α-cristobalite SiO2(101) surface with 4.9 single silanol groups per nm², band of the antisymmetric C-H stretch of CH3 bonded to N (the higher in wavenumber of 2 such; 4 modes per cell) at the reacting site after the step O-SiMe3* + SiH(NMe2)3 → O-SiH(NMe2)2* + SiMe3(NMe2) (earlier: SiMe3(NMe2) binds at O-H and loses NMe2 as HNMe2), 1.6 nm² cell by r2SCAN+rVV10 (remark: such values missed their lab check in r2SCAN+rVV10; the product may have lower forms) → harmonic wavenumber of the band's lowest mode 3087 cm-1, harmonic wavenumber of the band's highest mode 3125 cm-1, harmonic wavenumber (as seen by a field normal to the surface) 3094 cm-1, harmonic wavenumber (as seen by a field parallel to the surface) 3104 cm-1